Computed values

Task: estimate the r2SCAN meta-GGA result for A15 Mo3Ga.
Answer: magnetic moment 0.00 μB per atom